Relaxed structures from a DFT study of Ti substituting for Al at the Σ5 (210)[001] symmetric tilt grain boundary in CsCl-type RuAl

They can include metastable forms and reference structures, such as a clean host or a free molecule. Learned potentials proposed many of the starting structures, and made any amorphous part.

A bicrystal and its third vector (Al101Ru102Ti), relaxed in r2SCAN:
204
Lattice="8.9491 0 0 0 13.3405 -0.0044 0 -0.0075 23.1252" pbc="T T T"
Al 1.492 8.793 0.24
Al 4.475 8.793 0.239
Al 7.458 8.793 0.239
Ru 0 10.866 0.194
Ru 2.983 10.866 0.194
Ru 5.966 10.868 0.194
Al 1.492 2.015 0.326
Al 4.475 2.015 0.326
Al 7.458 2.015 0.326
Ru 0 4.006 0.521
Ru 2.983 4.006 0.521
Ru 5.966 4.005 0.523
Al 1.492 5.801 1.626
Al 4.476 5.801 1.626
Al 7.457 5.801 1.626
Al 1.492 12.459 1.628
Al 4.472 12.461 1.625
Al 7.461 12.461 1.625
Ru 0 7.88 1.981
Ru 2.983 7.88 1.981
Ru 5.966 7.881 1.98
Ru 0.001 1.167 2.053
Ru 2.983 1.167 2.053
Ru 5.966 1.166 2.053
Al 1.492 3.219 2.713
Al 4.476 3.219 2.715
Al 7.457 3.219 2.715
Al 1.492 9.858 2.742
Al 4.474 9.858 2.74
Al 7.458 9.857 2.74
Ru 5.966 11.798 3.449
Ru 0 5.165 3.464
Ru 2.984 5.164 3.464
Ru 5.966 5.165 3.465
Ru 0 11.797 3.456
Ru 2.984 11.797 3.456
Al 1.492 0.487 4.099
Al 4.475 0.489 4.099
Al 7.458 0.488 4.099
Al 1.492 7.201 4.054
Al 4.473 7.201 4.056
Al 7.459 7.201 4.056
Ru 0.001 2.487 4.705
Ru 2.983 2.487 4.705
Ru 5.966 2.487 4.708
Ru 0.001 9.166 4.73
Ru 2.983 9.166 4.73
Ru 5.966 9.161 4.723
Al 1.492 4.457 5.45
Al 4.474 4.457 5.449
Al 7.458 4.457 5.449
Al 1.492 11.115 5.506
Al 4.493 11.118 5.497
Al 7.44 11.117 5.497
Ru 0.003 6.51 6.056
Ru 2.98 6.51 6.056
Ru 5.966 6.504 6.053
Ru 0.002 13.128 6.085
Ru 2.982 13.129 6.086
Ru 5.966 13.136 6.083
Al 1.492 1.816 6.7
Al 4.472 1.814 6.701
Al 7.461 1.814 6.701
Al 1.491 8.505 6.721
Al 4.479 8.492 6.707
Al 7.454 8.492 6.706
Ru 0.001 3.794 7.441
Ru 2.982 3.793 7.441
Ru 5.966 3.79 7.439
Ru 3.004 10.417 7.522
Ru 8.928 10.417 7.522
Ru 5.966 10.399 7.564
Al 1.492 5.813 7.967
Al 4.482 5.806 7.966
Al 7.45 5.807 7.966
Al 4.475 12.486 8.046
Al 7.457 12.486 8.046
Al 1.492 12.461 8.059
Ru 0.002 1.162 8.731
Ru 2.982 1.163 8.731
Ru 5.966 1.17 8.729
Ru 2.996 7.767 8.804
Ru 5.966 7.788 8.818
Ru 8.936 7.767 8.803
Al 1.492 3.078 9.468
Al 4.474 3.084 9.466
Al 7.459 3.083 9.466
Ti 1.492 9.714 9.544
Al 4.461 9.714 9.695
Al 7.472 9.713 9.694
Ru 0.006 5.175 9.951
Ru 2.979 5.175 9.951
Ru 5.967 5.179 9.955
Ru 5.967 11.84 10.052
Ru 2.993 11.856 10.076
Ru 8.94 11.856 10.075
Al 1.492 0.552 10.603
Al 4.486 0.562 10.602
Al 7.447 0.562 10.602
Ru 4.461 7.148 10.79
Ru 7.471 7.149 10.79
Ru 1.49 7.156 10.792
Ru 0 2.469 11.773
Ru 2.983 2.47 11.773
Ru 5.966 2.477 11.771
Al 1.492 4.542 11.804
Al 4.472 4.548 11.803
Al 7.461 4.548 11.803
Al 1.491 11.301 11.89
Al 4.489 11.317 11.897
Al 7.444 11.317 11.897
Ru 2.995 9.332 12.104
Ru 5.966 9.317 12.093
Ru 8.937 9.332 12.105
Al 1.491 0.865 13.198
Al 4.476 0.867 13.198
Al 7.456 0.867 13.198
Al 1.492 7.532 13.19
Al 4.472 7.52 13.194
Al 7.461 7.52 13.194
Ru 0.002 5.444 13.552
Ru 2.982 5.444 13.552
Ru 5.966 5.443 13.551
Ru 2.985 12.161 13.617
Ru 5.966 12.159 13.634
Ru 8.947 12.161 13.617
Al 1.492 3.463 14.298
Al 4.474 3.464 14.295
Al 7.459 3.464 14.295
Al 1.492 10.107 14.282
Al 4.47 10.106 14.284
Al 7.463 10.106 14.284
Ru -0.001 1.529 15.03
Ru 2.983 1.53 15.03
Ru 5.966 1.53 15.03
Ru 0.001 8.157 15.037
Ru 2.983 8.157 15.037
Ru 5.966 8.16 15.031
Al 1.492 6.122 15.623
Al 4.477 6.122 15.623
Al 7.456 6.122 15.623
Al 1.492 12.832 15.659
Al 4.472 12.833 15.665
Al 7.46 12.833 15.665
Ru 0 4.157 16.29
Ru 2.984 4.157 16.29
Ru 5.967 4.154 16.29
Ru 0.001 10.836 16.276
Ru 2.983 10.836 16.276
Ru 5.966 10.836 16.275
Al 1.492 8.864 17.019
Al 4.476 8.865 17.017
Al 7.457 8.865 17.017
Al 1.492 2.216 17.089
Al 4.474 2.215 17.089
Al 7.459 2.215 17.089
Ru 0.001 0.192 17.645
Ru 2.982 0.192 17.645
Ru 5.966 0.192 17.645
Ru 0 6.814 17.621
Ru 2.985 6.814 17.621
Ru 5.967 6.815 17.62
Al 1.492 4.826 18.274
Al 4.476 4.826 18.274
Al 7.457 4.826 18.274
Al 1.492 11.505 18.268
Al 4.475 11.504 18.268
Al 7.457 11.504 18.267
Ru 0.001 9.523 19.008
Ru 2.983 9.523 19.008
Ru 5.966 9.522 19.008
Ru 0.001 2.922 19.122
Ru 2.984 2.922 19.122
Ru 5.967 2.922 19.122
Al 1.492 7.496 19.535
Al 4.475 7.497 19.536
Al 7.457 7.497 19.536
Al 1.492 0.839 19.606
Al 4.474 0.839 19.605
Al 7.458 0.839 19.605
Ru 0 12.156 20.292
Ru 2.983 12.156 20.292
Ru 5.966 12.156 20.291
Ru 0 5.534 20.379
Ru 2.984 5.535 20.379
Ru 5.966 5.535 20.38
Al 1.492 10.244 21.031
Al 4.476 10.243 21.03
Al 7.456 10.243 21.03
Al 1.492 3.611 21.256
Al 4.475 3.612 21.257
Al 7.458 3.612 21.257
Ru 0 8.146 21.513
Ru 2.983 8.146 21.513
Ru 5.966 8.145 21.515
Ru 0 1.48 21.617
Ru 2.983 1.48 21.617
Ru 5.966 1.48 21.617
Al 1.492 12.774 22.159
Al 4.475 12.774 22.157
Al 7.458 12.774 22.157
Ru 1.492 6.178 22.356
Ru 4.474 6.179 22.357
Ru 7.459 6.179 22.357

A bicrystal and its third vector (Al33Ru34Ti), relaxed in r2SCAN:
68
Lattice="2.983 0 -0.0001 0 13.3405 -0.0127 -0.0004 -0.0221 23.1482" pbc="T T T"
Al 1.493 8.796 0.24
Ru 0.001 10.869 0.188
Al 1.492 2.017 0.326
Ru 0.001 4.01 0.516
Al 1.492 5.805 1.623
Al 1.492 12.464 1.619
Ru 0.001 7.882 1.979
Ru 0.001 1.171 2.055
Al 1.492 3.224 2.71
Al 1.492 9.855 2.748
Ru 0.001 11.801 3.442
Ru 0.001 5.167 3.461
Al 1.492 0.482 4.107
Al 1.492 7.201 4.056
Ru 0.001 2.489 4.699
Ru 0.001 9.16 4.733
Al 1.492 4.459 5.449
Al 1.492 11.129 5.471
Ru 0.001 6.512 6.061
Ru 0.001 13.132 6.1
Al 1.492 1.814 6.696
Al 1.492 8.502 6.721
Ru 0.001 3.783 7.441
Ru 0.001 10.428 7.505
Al 1.492 5.782 7.969
Al 1.492 12.462 8.075
Ru 0.001 1.158 8.733
Ru 0.001 7.754 8.805
Al 1.492 3.085 9.47
Ti 1.492 9.709 9.567
Ru 0.001 5.178 9.968
Ru 0.001 11.852 10.101
Al 1.492 0.571 10.61
Ru 1.492 7.171 10.793
Ru 0.001 2.461 11.798
Al 1.492 4.539 11.813
Al 1.492 11.301 11.924
Ru 0.001 9.328 12.134
Al 1.492 0.838 13.212
Al 1.492 7.508 13.207
Ru 0.001 5.422 13.566
Ru 0 12.137 13.658
Al 1.492 3.439 14.299
Al 1.492 10.08 14.309
Ru 0 1.507 15.046
Ru 0 8.13 15.059
Al 1.492 6.097 15.638
Al 1.492 12.812 15.688
Ru 0 4.131 16.301
Ru 0 10.81 16.299
Al 1.492 8.837 17.04
Al 1.492 2.19 17.105
Ru 0 6.786 17.641
Ru 0 0.168 17.666
Al 1.492 4.798 18.288
Al 1.492 11.479 18.289
Ru 0 9.497 19.03
Ru 0.001 2.896 19.138
Al 1.492 0.815 19.627
Al 1.492 7.47 19.556
Ru 0 12.131 20.31
Ru 0 5.507 20.396
Al 1.492 10.217 21.052
Al 1.492 3.582 21.274
Ru 0 8.118 21.536
Ru 0 1.454 21.639
Al 1.492 12.747 22.175
Ru 1.492 6.148 22.373
